Simulation summary

DD-RSH-CAM gives CsKH2I4 (I422, tetragonal) (at p = 0.5 GPa) a calculated minimum direct band gap of 5.987 eV.

HSE06 predicts that Al2WO6 (P-31m, trigonal) has a calculated minimum direct band gap of 4.273 eV.